DFT results

- pristine TiN(100), reaction Si2Cl6 → SiCl3* + SiCl3* at a full inhibitor layer of butanethiol (bound by BuSH → C4H9S* + ½ H2; 5.6 per nm²), less one molecule per cell,, at a gas pressure of 10 Pa, in a 1.78 nm² simulation cell: transition-state theory on optB88-vdW//r2SCAN+rVV10 (remark: not checked against measurements; from a constrained structure, not a true saddle; the reference layer relaxed to a lower form; with estimated vibrations) log10 of the rate constant of the reaction from the adsorbed state in s⁻¹ (400 °C) -13.9
- pristine Mo(110), reaction MoO2Cl2 → MoO2Cl* + Cl* at a full inhibitor layer of iodoethane (bound by EtI → C2H5* + I*; 2.6 per nm²), surface cell area 1.54 nm²: optB88-vdW//r2SCAN+rVV10 (remark: not checked against measurements; a higher saddle may lie on the way; from a constrained structure, not a true saddle; the inhibitors move aside, over an unknown barrier) transition-state energy (relative to the separated reactants) -2.45 eV
- methylated amorphous SiO₂ with 2.8 Si-CH₃/nm² and 1.4 OH/nm² (model of SiOCH), reaction O-[C3H9Si]* + TiI4 → O-TiI3* + [C3H9Si]I at a full inhibitor layer of (dimethylamino)trimethylsilane (bound by SiMe3(NMe2) + H* → SiC3H9* + C2H7N; 0.7 per nm²), at a gas pressure of 10 Pa, in a 1.45 nm² simulation cell: transition-state theory on rev-vdW-DF2//r2SCAN+rVV10 (remark: not checked against measurements; one patch of a glass that a learned potential made; the slab may have a lower form; with estimated vibrations) log10 of the net rate per site in s⁻¹, ignoring competing reactions (250 °C) -16.5, log10 of the net rate per site in s⁻¹, ignoring competing reactions (400 °C) -12.9, log10 of the net rate per site in s⁻¹, ignoring competing reactions (550 °C) -10.6
- amorphous Si₂N₂O with surface coverages of 1.7 nm⁻² for NH₂, 3.4 nm⁻² for OH and 3.4 nm⁻² for NH, reaction O-H* + RuCp2 → O-Ru(C5H5)* + CpH (RuCp2 = bis(cyclopentadienyl)ruthenium), surface cell area 1.18 nm²: HSE06-D3(BJ)//r2SCAN+rVV10 (remark: not checked against measurements; its edge-sharing tetrahedra may be unusually reactive; one patch of a glass that a learned potential made; the slab has a lower form) reaction energy (from the separated reactants to the adsorbed products) 0.77 eV, reaction energy (from the separated reactants to the separated products) 2.32 eV, desorption energy of the gaseous product 1.54 eV
- Ge(100)-(2×1), with one H on each dimer atom, AsH3 adsorbed, 1.28 nm² cell: HSE06-D3(BJ)//r2SCAN+rVV10 (remark: not checked against measurements) molecular adsorption energy (negative if bound) -0.36 eV
- pristine W(110), reaction Mo(NMe2)4 → Mo(NMe2)3* + NMe2* (Mo(NMe2)4 = tetrakis(dimethylamido)molybdenum) at a full inhibitor layer of butanethiol (bound by BuSH → C4H9S* + ½ H2; 6.1 per nm²), surface cell area 1.48 nm²: rev-vdW-DF2//r2SCAN+rVV10 (remark: not checked against measurements; a surface atom is drawn up, over an unknown barrier; from a constrained structure, not a true saddle) transition-state energy (relative to the separated reactants) 8.74 eV, activation barrier (from the adsorbed state) 9.13 eV, shift of the transition-state energy by the inhibitor (inhibited less uninhibited surface, each at its best site) 12.98 eV
- Ru(0001), with a quarter layer of O in hcp hollows (2×2), MoCl5 adsorbed on a full inhibitor layer of (dimethylamino)trimethylsilane (bound by SiMe3(NMe2) → SiC3H9* + C2H6N*; 1.1 per nm²), 1.76 nm² cell, gas at 10 Pa: transition-state theory on optB88-vdW//r2SCAN+rVV10 (remark: not checked against measurements; the inhibitors move aside, over an unknown barrier; with estimated vibrations) log10 of the equilibrium fractional coverage by the intact molecule, ignoring reactions (400 °C) 0.0
- pristine Cu(111), reaction [C6H6N]* + NiCp2 → C5H5* + [C6H6N]Ni(C5H5) (NiCp2 = bis(cyclopentadienyl)nickel) at a full inhibitor layer of aniline (bound by aniline → C6H6N* + ½ H2; 5.4 per nm²), at a gas pressure of 10 Pa, in a 1.48 nm² simulation cell: transition-state theory on rev-vdW-DF2//r2SCAN+rVV10 (remark: not checked against measurements; a surface atom is drawn up, over an unknown barrier; from a constrained structure, not a true saddle; the final products' energy is unknown; with estimated vibrations) log10 of the net rate per site in s⁻¹, ignoring competing reactions (150 °C) -29.9, log10 of the net rate per site in s⁻¹, ignoring competing reactions (250 °C) -24.1, log10 of the net rate per site in s⁻¹, ignoring competing reactions (350 °C) -20.1
- non-crystalline TiO₂ with 4.1 OH nm⁻², on which O-H* + MoOCl₄ → O-MoOCl₃* + HCl has taken place, reaction MoOCl3* + H2 → MoHCl3(OH)*, at a gas pressure of 10 Pa, in a 1.46 nm² simulation cell: transition-state theory on r2SCAN+rVV10 (remark: not checked against measurements; one patch of a glass that a learned potential made; the product can fall back, so it assumes a further step that takes 1 s; with estimated vibrations) log10 of the net rate per site in s⁻¹, ignoring competing reactions (150 °C) -18.0, log10 of the net rate per site in s⁻¹, ignoring competing reactions (250 °C) -16.5, log10 of the net rate per site in s⁻¹, ignoring competing reactions (350 °C) -15.5, log10 of the net rate per site in s⁻¹, ignoring competing reactions (450 °C) -14.7
- amorphous HfO₂ surface bearing 6.7 OH groups per nm², MoO2Cl2 adsorbed on a full inhibitor layer of ethanol (bound by EtOH + OH* → C2H5O* + H2O; 5.9 per nm²), less one molecule per cell,, surface cell area 1.19 nm²: r2SCAN+rVV10 (remark: not checked against measurements; one patch of a glass that a learned potential made) molecular adsorption energy (negative if bound) -1.23 eV
- bare TaN(100) (cubic, distorted), reaction Hf(NEtMe)4 → C12H31HfN4* + H* (by C-H scission, on the surface's metal atoms; Hf(NEtMe)4 = tetrakis(ethylmethylamido)hafnium), surface cell area 1.54 nm²: r2SCAN+rVV10 (remark: this method missed its lab check on barriers; a structure isn't fully relaxed; the ideal slab's distortion is peculiar to this cell) activation barrier (from the adsorbed state) 1.12 eV, transition-state energy (relative to the separated reactants) -2.75 eV
- NH₂/NH-terminated amorphous Si₃N₄ (4.3 NH₂/nm², 4.3 NH/nm²), reaction N-H* + Hf(NMe2)4 → N-Hf(NMe2)3* + HNMe2 (Hf(NMe2)4 = tetrakis(dimethylamido)hafnium) at a full inhibitor layer of phenol (bound by phenol → C6H5O* + H*; 1.7 per nm²), at a gas pressure of 10 Pa, in a 1.16 nm² simulation cell: transition-state theory on ωB97M-V//r2SCAN+rVV10 (remark: not checked against measurements; its edge-sharing tetrahedra may be unusually reactive; one patch of a glass that a learned potential made; the slab has a lower form; with estimated vibrations) Arrhenius activation energy of the reaction from the adsorbed state (250 °C) 0.87 eV, log10 of the rate constant of the reaction from the adsorbed state in s⁻¹ (250 °C) 2.1, log10 of the reverse rate constant in s⁻¹ (250 °C) 9.2, log10 of the reaction probability per collision (250 °C) -6.1